First-principles data

formula, space group, system, functional, remark, result
Pd6Ag3Sn, C2/m, temperature: 300, Boltzmann equation in r²SCAN, "without scattering by electrons; metallic, and in good metals electrons carry most of the heat; the lattice part leaves out scattering by electrons, so may be too high", "average lattice thermal conductivity at 300 K (r2SCAN) 3.86 W m-1 K-1; lattice contribution to the thermal conductivity along the least conducting axis at 300 K, calculated by solving the BTE with the r²SCAN functional 3.55 W m-1 K-1; κL,max/κL,min at 300 K (r2SCAN, BTE) 1.24"
Ruddlesden-Popper Sr2TiO4, I4/mmm, (001) surface, r²SCAN, -, ionization energy 4.18 eV
beta-Mg2P2O7, C2/m, -, r²SCAN, -, ΔHf -2.78 eV/atom
Y2B4C, Immm, -, r²SCAN, -, shear elastic modulus 133 GPa; E 314 GPa